Computed values

Crystal  Symmetry  Functional  Site magnetic moment (max.) [Bohr magnetons]  Saturation magnetization [T]  Modulus of the electron spin polarization P(EF) [%]  FM stabilisation energy against the most favourable competing order [meV per magnetic atom]
CoO6PtRh2  Cmmm, orthorhombic  r2SCAN+U  2.58  0.15  79  47.6
MnMo2N3  P63/mmc, hexagonal  r2SCAN  3.77  0.00  0.0  -220